At the HSE06 level, B on Si's site near the interface of pseudomorphic Si0.75Ge0.25 on Si(001) (Si side of interface 1, d = 0.7 Å) (remark: one site in one model; shallow levels aren't counted) shows a q (E_VBM ≤ E_F ≤ E_CBM, Si0.75Ge0.25) of -1 e.
According to HSE06, Ge on Si's site near the interface of SiO2 on Si0.75Ge0.25(001) strained to Si (1.8 Å into the amorphous SiO2 from interface 2, at a site bonded to 4 O) (remark: one site in one model; shallow levels aren't counted) has a q (E_VBM ≤ E_F ≤ E_CBM, Si0.75Ge0.25) of 0.00 e.